Computed values

At the MACE-MPA-0 (machine-learned potential) level, the (10-10) surface of CsMgBr3 in P63/mmc (19.6 Å film) shows a surface energy per unit area of 0.09 J/m2.

At the r²SCAN level, the Zr2MoCu(110) surface in P4/mmm (film 4.7 angstroms in thickness) shows a surface energy per unit area of 1.80 J/m2.

At the GGA-PBEsol level, the MoNi2Si3(11-20) surface in R3m (film 3.7 angstroms in thickness) shows a surface energy per unit area of 1.93 J/m2.

At the r²SCAN level, the CoPt3Ni2(010) surface in Cmmm (film 5.7 angstroms in thickness) (remark: doubtful: it includes the strain energy of another functional's geometry) shows a surface energy per unit area of 2.22 J/m2.